HfTiS2Se2 (space group C2/m), neutral S vacancy, 36-atom cell, from the pure elements
functional: r²SCAN+D3(BJ)
defect formation enthalpy ΔHf: 3.2 eV

V6RhCo (space group Pm-3, cubic), neutral vacancy on the Co sublattice, supercell of 32 atoms
functional: DFT-HSE06
D(E) averaged from about 0.4 eV below to about 0.4 eV above EF: 0.622 states/eV per atom

MgYCu4 (space group F-43m), Au substituting for Cu, 1 in 16
functional: rev-vdW-DF2
D(E) averaged from about 0.4 eV below to about 0.4 eV above EF: 0.454 states/eV per atom

Ti2CoCu (space group P4mm, tetragonal)
functional: EAM (force field)
remark: without LO-TO splitting
maximum zone-center phonon frequency (no LO-TO splitting): 277 cm⁻¹

WMoSe2Te2 (space group C2/m), sheet, 1 layer
functional: TASK
remark: doubtful
ionization energy: 5.4 eV

Nb2IrCo3(10-10) surface (space group P63/mmc, hexagonal), 12.3-Å-thick slab
functional: DFT-r2SCAN
D(E) averaged from about 0.2 eV below to about 0.2 eV above EF: 1.177 states/eV per atom

ordered Rb0.5Na0.5HgBr3 (space group R-3, rhombohedral), Ga-on-Hg substitution, 1 in every 8 substituted
functional: DFT-r2SCAN
total magnetization of the cell: 0.998 μ_B
largest single-site spin moment (m_max): 0.389 μ_B

θ-TaN (space group P-6m2)
functional: MS1
D(E) averaged from about 0.4 eV below to about 0.4 eV above EF: 0.043 states/eV per atom

Ca2GeS4(001) surface (space group Fddd, orthorhombic), 3.8-Å-thick slab
functional: DFT-r2SCAN
ionization energy: 6.2 eV

ordered Sn0.5Si0.125Ge0.375 (space group P3m1, trigonal)
functional: OFR2
remark: doubtful: it includes the strain energy of another functional's geometry
ΔEf: 0.1 eV/atom

PbFAt (space group P4/nmm, tetragonal)
functional: r²SCAN+rVV10
ΔEf: -1.7 eV/atom

Zr3Fe2Ir (space group P4/mmm, tetragonal)
functional: HISS
net spin moment: 0.4 μB per atom